Simulation summary

Task: estimate the HSE06 hybrid DFT result for SrCaCu4O4 (space group I-4m2) (+4.5% shear strain between [100] and [001]) (remark: doubtful: the cells may differ in a second way, such as a distortion that only some of them made, so their differences needn't come from the stated change).
Answer: minimum distance from Ca to its nearest neighbors 2.290 angstrom and longest Ca–neighbour distance in the first coordination sphere 2.303 angstrom